Simulation summary

r²SCAN gives Zr<sub>6</sub>BBi<sub>2</sub> in P-62m, No. 189 an unscreened plasma energy of the conduction electrons of 1.87 eV, a minimum unscreened plasma energy over polarizations of 1.16 eV, a first (lowest) plasmon energy of 16.89 eV, a total solar absorptance of an opaque surface of 47 %, a daylight transmittance of a 10 nm film of 27 % and a hyperbolic bandwidth of 0.00 eV. r²SCAN predicts that Hf3Zr2Bi2 in C2/m has an unscreened plasma energy of the conduction electrons of 2.53 eV, a minimum unscreened plasma energy over polarizations of 2.15 eV, a first (lowest) plasmon energy of 17.48 eV, a total solar absorptance of an opaque surface of 47 %, a daylight transmittance of a 10 nm film of 24 % and a hyperbolic bandwidth of 0.00 eV. r²SCAN predicts that BaAgAl in C2/m, No. 12 has an unscreened plasma energy of the conduction electrons of 2.94 eV, a minimum unscreened plasma energy over polarizations of 2.33 eV, a first (lowest) plasmon energy of 8.90 eV, a quasi-static Q<sub>LSPR</sub> (−ε<sub>1</sub>/ε<sub>2</sub>) at 633 nm of 0.07, a total solar absorptance of an opaque surface of 47 % and a daylight transmittance of a 10 nm film of 31 %. r²SCAN gives BaSr<sub>2</sub>Mg<sub>2</sub> in P4/mbm, No. 127 an unscreened plasma energy of the conduction electrons of 2.97 eV, a minimum unscreened plasma energy over polarizations of 2.70 eV, a first (lowest) plasmon energy of 8.31 eV, a quasi-static Q<sub>LSPR</sub> (−ε<sub>1</sub>/ε<sub>2</sub>) at 633 nm of 0.59, a total solar absorptance of an opaque surface of 38 % and a daylight transmittance of a 10 nm film of 46 %. r²SCAN gives TaNbSi<sub>2</sub>Sb<sub>2</sub> in P4mm, No. 99 an unscreened plasma energy of the conduction electrons of 2.41 eV, a minimum unscreened plasma energy over polarizations of 2.31 eV, a first (lowest) plasmon energy of 19.17 eV, a total solar absorptance of an opaque surface of 52 %, a daylight transmittance of a 10 nm film of 20 % and a hyperbolic bandwidth of 0.00 eV. r²SCAN gives MoRu3 in Pmmn an unscreened plasma energy of the conduction electrons of 5.91 eV, a minimum unscreened plasma energy over polarizations of 5.06 eV, a first (lowest) plasmon energy of 10.89 eV, a total solar absorptance of an opaque surface of 31 %, a daylight transmittance of a 10 nm film of 9 % and a hyperbolic bandwidth of 0.00 eV. r²SCAN gives Zr<sub>4</sub>Rh<sub>3</sub>Cu in Pmmm, No. 47 an unscreened plasma energy of the conduction electrons of 5.22 eV, a minimum unscreened plasma energy over polarizations of 4.28 eV, a first (lowest) plasmon energy of 12.39 eV, a quasi-static Q<sub>LSPR</sub> (−ε<sub>1</sub>/ε<sub>2</sub>) at 633 nm of 0.66, a total solar absorptance of an opaque surface of 38 % and a daylight transmittance of a 10 nm film of 42 %. r²SCAN predicts that LaNiRhGa<sub>2</sub> in P4/nmm, No. 129 has an unscreened plasma energy of the conduction electrons of 4.50 eV, a minimum unscreened plasma energy over polarizations of 3.17 eV, a first (lowest) plasmon energy of 13.35 eV, a quasi-static Q<sub>LSPR</sub> (−ε<sub>1</sub>/ε<sub>2</sub>) at 633 nm of 0.24, a total solar absorptance of an opaque surface of 37 % and a daylight transmittance of a 10 nm film of 26 %. r²SCAN predicts that Nb<sub>5</sub>Zn in P4/mmm, No. 123 has an unscreened plasma energy of the conduction electrons of 5.48 eV, a minimum unscreened plasma energy over polarizations of 4.28 eV, a first (lowest) plasmon energy of 11.09 eV, a quasi-static Q<sub>LSPR</sub> (−ε<sub>1</sub>/ε<sub>2</sub>) at 633 nm of 0.30, a total solar absorptance of an opaque surface of 33 % and a daylight transmittance of a 10 nm film of 18 %. r²SCAN gives ScCoPdSn in F-43m, No. 216 an unscreened plasma energy of the conduction electrons of 3.05 eV, a first (lowest) plasmon energy of 13.70 eV, a total solar absorptance of an opaque surface of 49 %, a daylight transmittance of a 10 nm film of 26 % and an average imaginary part of the interband relative permittivity (800–2500 nm) of 28. r²SCAN gives YTaPt<sub>6</sub> in P4/mmm, No. 123 an unscreened plasma energy of the conduction electrons of 1.93 eV, a minimum unscreened plasma energy over polarizations of 1.87 eV, a first (lowest) plasmon energy of 13.18 eV, a total solar absorptance of an opaque surface of 43 %, a daylight transmittance of a 10 nm film of 10 % and a hyperbolic bandwidth of 0.00 eV. r²SCAN gives Sc<sub>4</sub>CuAg in F-43m, No. 216 an unscreened plasma energy of the conduction electrons of 1.26 eV, a first (lowest) plasmon energy of 12.20 eV, a quasi-static Q<sub>LSPR</sub> (−ε<sub>1</sub>/ε<sub>2</sub>) at 633 nm of 0.06, a total solar absorptance of an opaque surface of 44 %, a daylight transmittance of a 10 nm film of 25 % and an average imaginary part of the interband relative permittivity (800–2500 nm) of 36.